First-principles data

nickel(110), 3.7 Å film; PBEsol; surface energy 2.66 J/m^2 [expt.: Ni (Fm-3m): mean surface energy 2.28 J/m² (solid-vapor surface)]
Sn$_{2}$Ge$_{2}$SeTe$_{3}$(010) in Cm, 6.5 Å film; PBE; calculated min. direct gap 0.774 eV
tin dioxide, two-dimensional (2D) nanosheet; LAK; electron affinity (EA) 5.26 eV
titanium nitride in P6$_{3}$/mmc; PBEsol; density of states N(E) averaged over approximately E$_{F}$ ± 0.4 eV 0.362 states/eV per atom
HfNbC$_{2}$ in P3m1; optB88-vdW; density of states N(E) averaged over approximately E$_{F}$ ± 0.4 eV 0.442 states/eV per atom
SnSiGe$_{2}$(11-20) in R3m, 6.2 Å film, hydrogen-capped; PBEsol; E$_{surf}$ with the bulk solid and H$_{2}$ molecules as reference states 0.268 J/m^2
cesium calcium hydride in R-3m, neutral V$_{\mathrm{H}}$, under -1% of biaxial strain in the (111) plane (on the ordered crystal's own axes), 45-atom cell; PBE+D4 (remark: doubtful); net μ$_{spin}$ per cell 0.000 μ_B; largest local spin magnetic moment μ$_{spin}$ 0.000 μ_B
hexagonal tungsten trioxide(11-20) in P6/mmm, 8.7 Å film; r2SCAN; mean nearest-neighbour (NN) spacing 1.906 Å; slab thickness d between the centres of the outermost atoms 6.893 Å; separation of the closest pair of atoms 1.844 Å
Hf$_{2}$Sn$_{2}$S$_{3}$TeSe$_{4}$ in Pm; SevenNet-0 (machine-learned potential) (remark: doubtful: it includes the strain energy of another functional's geometry); Hf$_{2}$Sn$_{2}$S$_{3}$Se$_{5}$–Hf$_{2}$Sn$_{2}$S$_{3}$Te$_{5}$ mixing energy (Pm endmembers as reference) -14.39 meV/atom
orthorhombic palladium monosilicide(001), 12.4 Å film; PBE; surface energy 1.52 J/m^2
RhPbBi(010) in Ima2, 10.1 Å film; revPBE; density of states N(E) averaged over approximately E$_{F}$ ± 0.2 eV 0.663 states/eV per atom
wurtzite boron phosphide(10-10) in P6$_{3}$mc, 11.0 Å film; r2SCAN; valence band maximum below the vacuum level 5.15 eV